crystal & method & shortest nearest-neighbor distance across the interface [Å] & interfacial dipole [eV] \\
\hline
R-3m Y2C(0001) on P3121 Te(10-10) & r2SCAN+rVV10 & 2.94 & -0.721 \\
P-6m2 LiPd(10-11) deposited on Pnma YFeO3(110) & r2SCAN+rVV10 & 1.82 & 0.789 \\
Fm-3m ThN(110) deposited on Fddd BaAu2P4(001) & r2SCAN+rVV10 & 2.83 & -1.95 \\
Pm-3m TmTl(111) deposited on Fddd Ag2SO4(001) & r2SCAN+rVV10 & 2.08 & -2.59 \\